Calculated properties

formula  symmetry  system  method  remark  result
vapor-phase GeH2 insertion into a bond of ScBr3 producing Sc(GeH2Br)Br2  -  -  r2SCAN-D4//ωB97X-D3(BJ)  the same calculation in ωB97M-V missed its lab check on transition metals' reaction enthalpies; the bond is only partly broken in the product  298 K reaction enthalpy -159.8 kJ/mol
reaction 3 Rh(acac)3(g) + 4 SiH3CH3(g) → Rh3Si4(s) + 9 CH3CCH(g) + 4 CH2CO(g) + 14 CO(g) + 43/2 H2(g)  -  acac: acetylacetonate  RPBE//rev-vdW-DF2  this method missed its lab check, putting depositions too far uphill  E_elec(products) − E_elec(reactants) 33.49 eV; Gibbs free energy change at 200 °C for gaseous reactants and products each at 1 bar -1.22 eV; Gibbs free energy change at 300 °C for gaseous reactants and products each at 1 bar -7.29 eV; Gibbs free energy change at 400 °C for gaseous reactants and products each at 1 bar -13.37 eV
Cr located at the Σ7 (321)[-111] symmetrical tilt grain boundary in body-centred cubic Mo  -  most stable solute configuration, Γ = 1/0.93 atoms/nm²  r²SCAN  -  shortest Cr-Mo distance from the solute 2.43 Å; Cr solute charge from Bader analysis 0.12 e; Hirshfeld-partitioned magnetic moment of solute Cr 0.36 μ_B; site volume of the Cr solute from Voronoi tessellation 14.3 Å³
Mg/Mo co-doped tetragonal HfO2 (P42/nmc) with 6.25% Mg and 6.25% Mo on the cation sites  -  fully relaxed, single Hf28Mg2Mo2O64 SQS  LDA  the same calculation in r2SCAN+rVV10 missed its lab check; the tetragonal cell is distorted, and is tetragonal only on average  one third of the trace of the static dielectric tensor at fixed strain 28.9; smallest principal static relative permittivity, strain-clamped 21.2; ε_2^S (static, ε_1^S ≤ ε_2^S ≤ ε_3^S, principal values) 28.0; highest principal static relative permittivity at constant strain 37.4
anatase titania  I41/amd  substitutional N impurity at the O site, net magnetization 2 μB (q = +3), 1 μB (q = +2), metastable geometry for q = +2  HSE06  one charge is never the lowest (negative U); such barriers missed their lab check, and real ones can be far lower  Marcus electron-capture barrier, q = +3 0.01 eV
α-aluminium oxide  R-3c  substitutional W impurity at the Al site, charge-neutral, N↑ − N↓ = 3  HSE06 (partly with r2SCAN force constants) + T-matrix  not checked against measurements; leaves out scattering by the defect's spin or reorientation  lowest resonance frequency in phonon scattering from the phase shifts, including broad resonances 4.1 THz
cubic diamond (carbon)  -  vacancy complexed with a substitutional Be atom, spin magnetic moments of 0 and 1 μB in charge states 0 and -1, respectively  HISS  such values missed their lab check  vertical luminescence energy for conduction-band electron capture, initial defect charge 0 3.48 eV; E_opt (vertical), electron photoionization to the conduction band from charge -1 4.21 eV; vertical luminescence energy for valence-band hole capture, initial defect charge -1 1.81 eV; vertical photoionisation energy for hole release from charge state 0 2.54 eV
zircon-type hafnium orthosilicate  -  substitutional Ti impurity at the Hf site complexed with a substitutional Al impurity at the Si site, most favourable atomic arrangement for each defect charge  DD-r2SCAN  the supercell may bias an open shell's anisotropy; not checked against measurements  lowest principal value of the force dipole tensor at defect charge q = +1, Fermi level at the top of the valence band (positive when it dilates the crystal) -5.5 eV; intermediate principal value of the force dipole tensor (elastic dipole, positive for dilation of the crystal) in the +1 charge state, E_F at the valence band top -2.1 eV; maximum principal elastic dipole, charge +1, E_F − E_VBM = 0 (positive for expansion) 5.8 eV
α-cristobalite SiO2(101) with 4.9 single silanols per nm²  -  band of the antisymmetric Al-C stretch of CH3 bonded to two Al (mixed with the symmetric Al-C stretch of CH3 bonded to Al; one mode per cell) at the reacting site after the step O-SiMe3* + Al2Me6 → O-Al2Me5* + SiMe4 (earlier: SiMe3(NMe2) binds at O-H and loses NMe2 as HNMe2), 1.6 nm² cell  rev-vdW-DF2  the product may have lower forms  average length of the stretching bonds 2.041 Å
monoclinic P21/c phase of Hf0.5Zr0.5O2 with 3.12% uncompensated vacancies on the O sublattice  -  0% biaxial strain relative to the polar phase's (111) plane, lowest-energy orientation for this phase, one Hf16Zr16O62 SQS cell  r2SCAN+rVV10  not checked against measurements; the monoclinic phase is strongly distorted  ΔE relative to the polar Pca2_1 film 53.0 meV per formula unit
ferroelectric orthorhombic hafnium dioxide  -  substitutional La impurity at the Hf site complexed with a substitutional La impurity at the Hf site, charge -1, spin 1/2, about C1 symmetry, nucleus: La with 8 O at 2.22 to 3.01 Å, part of the defect, 6.37 Å from the atom with the most spin  r2SCAN on HSE06 geometries  this charge is never the stable one; the defect's images may have set the spin's place; the electron may be partly the host's own  Voronoi spin population of the atom 0.000 electrons
the reaction MoOBr* → MoBr* + O* on Si-terminated Mo3Si(110) precovered with 17.7 Si per nm²  -  1.35 nm² cell  optB88-vdW//rev-vdW-DF2  the same calculation in rev-vdW-DF2 missed its lab check on clean surfaces' barriers; the saddle has no imaginary mode on a rigid slab; the search may have missed a lower arrangement of the layer  transition-state energy relative to that on the clean surface, both referenced to the gas phase -0.34 eV
transition state of the gas-phase ligand exchange TiCpCl3 + SiH3N(CH3)2 → Ti(N(CH3)2)CpCl2 + SiH3Cl  -  on the singlet potential energy surface  ωB97X-D3(BJ)  -  magnitude of ν_imag 127 1/cm; Hirshfeld charge of the first reactant fragment 0.01 e
Ge(100)-(2×1), with one OH and one H on each dimer, and every OH on the same side of the row  -  band of the Ge-O stretch of O bonded to Ge and Mo (mixed with the Mo-O stretch of O bonded to Ge and Mo; one mode per cell) at the reacting site after the step O-H* + MoO2Cl2 → O-MoO2Cl* + HCl, 1.3 nm² cell  PBEsol  not checked against measurements; the product may have lower forms  infrared intensity I_⊥ (per cell, field perpendicular to the surface plane) 0.6 km/mol
the gas-phase protolysis Co(acac)2 + HN(CH3)2 → Co(N(CH3)2)(acac) + Hacac  -  Hacac: acetylacetone (enol), acac: acetylacetonate  r2SCAN-D4//ωB97X-D3(BJ)  the same calculation in ωB97M-V missed its lab check on transition metals' reaction enthalpies  298 K reaction enthalpy 137.4 kJ/mol
clean W(110)  -  C atom (in C2H6Al; bonded to 3 H and Al) of the adsorbed product of the step AlHMe2 → AlMe2* + H*, 0.88 nm⁻² coverage  PBEsol ΔSCF on r2SCAN+rVV10 geometries  its lab check passed, but had no case like this; the product may have lower forms  BE(C 1s) relative to the Fermi edge with single-line experimental calibration 283.29 eV